Computed values

| Crystal | Case | Method | Remark | Result |
|---|---|---|---|---|
| gaseous AsH(SiH3) | name: hydrido(silyl)arsenic | ωB97X-D3(BJ) | - | zero-point energy 0.870 eV; lowest harmonic vibrational wavenumber 175 cm-1; highest harmonic vibrational frequency 2254 cm-1 |
| gaseous TiH | name: titanium monohydride | ωB97X-D3(BJ) | - | zero-point energy 0.092 eV; harmonic frequency 1491 cm-1 |
| gaseous SnFCl2⁻ | singlet, anion of: dichlorofluorotin | ωB97X-D3(BJ) | - | zero-point energy 0.092 eV |
| gaseous TeCl(NCO)⁻ | doublet, anion of: chloro(isocyanato)tellurium | ωB97X-D3(BJ) | - | zero-point energy 0.350 eV; lowest harmonic vibrational wavenumber 20 cm-1; highest harmonic vibrational frequency 2274 cm-1 |
| gaseous Sb(OMe)2⁻ | singlet, anion of: dimethoxoantimony | ωB97X-D3(BJ) | - | zero-point energy 2.231 eV |
| gaseous PhSH⁺ | doublet, cation of: benzenethiol | ωB97X-D3(BJ) | - | zero-point energy 2.752 eV |
| gaseous AlCl⁻ | doublet, anion of: aluminium monochloride | ωB97X-D3(BJ) | more diffuse functions might bind the anion more | zero-point energy 0.022 eV; harmonic frequency 350 cm-1 |
| gaseous GeCl2(OiPr) | name: dichloro(isopropoxo)germanium | ωB97X-D3(BJ) | - | zero-point energy 2.765 eV |
| gaseous SiH(NsBu2) | name: (di-sec-butylamido)hydridosilicon | ωB97X-D3(BJ) | - | zero-point energy 7.147 eV |
| gaseous SiCl2Br2⁻ | doublet, anion of: dibromodichlorosilane | ωB97X-D3(BJ) | - | zero-point energy 0.132 eV; lowest harmonic vibrational wavenumber 74 cm-1; highest harmonic vibrational frequency 503 cm-1 |
| gaseous P(vinyl)2⁺ | singlet, cation of: divinylphosphorus | ωB97X-D3(BJ) | - | zero-point energy 2.368 eV |
| gaseous IrBr4 | name: iridium tetrabromide | ωB97X-D3(BJ) | a ground state's spin is unsure | zero-point energy 0.083 eV; highest harmonic vibrational frequency 311 cm-1 |